gaseous Li(MeCp)⁺, doublet, cation of: (methylcyclopentadienyl)lithium by ωB97X-D3(BJ) → Hirshfeld atomic charge of Li 0.58 e, Hirshfeld charge on the MeCp ligand 0.42 e, Hirshfeld atomic spin population of lithium 0.04, Hirshfeld spin population on the MeCp ligand 0.96
gaseous Li(dmae), name: (2-dimethylaminoethoxo)lithium by ωB97X-D3(BJ) → Hirshfeld atomic charge of Li 0.45 e, Hirshfeld charge on the 2-dimethylaminoethoxo ligand -0.45 e
gaseous Li(allyl), name: (allyl)lithium by ωB97X-D3(BJ) → Hirshfeld atomic charge of Li 0.49 e, Hirshfeld charge on the C3H5 (allyl) ligand -0.49 e
gaseous Li(O2CH)⁻, doublet, anion of: (formato)lithium by ωB97X-D3(BJ) (remark: more diffuse functions might bind the anion more) → Hirshfeld atomic charge of Li -0.34 e, Hirshfeld charge on the formato ligand -0.66 e, Hirshfeld atomic spin population of lithium 0.97, Hirshfeld spin population on the formato ligand 0.03